Calculated properties

We ran rev-vdW-DF2 on Zn(C2H5)(hfac) adsorbed on Ru(0001) (hfac: hexafluoroacetylacetonate) (remark: this method missed its lab check on binding energies) and found that its free energy of adsorption with harmonic vibrational contributions at 200 °C and 10 Pa is -1.43 eV, its free energy of adsorption with harmonic vibrational contributions at 300 °C and 10 Pa is -1.11 eV and its free energy of adsorption with harmonic vibrational contributions at 400 °C and 10 Pa is -0.79 eV.

We ran r2SCAN+rVV10//rev-vdW-DF2 on CH3F adsorbed on the Si-terminated (10-11) surface of hexagonal MoSi2 (remark: the same calculation in rev-vdW-DF2 missed its lab check on binding energies) and found that its free energy of adsorption with harmonic vibrational contributions at 200 °C and 10 Pa is 0.72 eV, its free energy of adsorption with harmonic vibrational contributions at 300 °C and 10 Pa is 0.91 eV and its free energy of adsorption with harmonic vibrational contributions at 400 °C and 10 Pa is 1.09 eV.

When the SiO adsorbate on Mo(321) is calculated with r2SCAN+rVV10//rev-vdW-DF2 (remark: the same calculation in rev-vdW-DF2 missed its lab check on binding energies), the free energy of adsorption with harmonic vibrational contributions at 200 °C and 10 Pa is -3.85 eV, the free energy of adsorption with harmonic vibrational contributions at 300 °C and 10 Pa is -3.60 eV and the free energy of adsorption with harmonic vibrational contributions at 400 °C and 10 Pa is -3.35 eV.